{"compound": "vanadium mononitride", "space_group": "P6_3/mmc", "system": "neutral vanadium vacancy (site 1 of 2), 32-atom supercell, N-rich conditions", "method": "DFT (PBE)", "formation enthalpy [eV]": 2.11}
{"compound": "chalcopyrite CuAlS2", "space_group": "I-42d", "system": "neutral Al-on-Cu antisite, 32-atom cell, from the pure elements", "method": "SevenNet-0 (machine-learned potential)", "formation enthalpy [eV]": 0.71}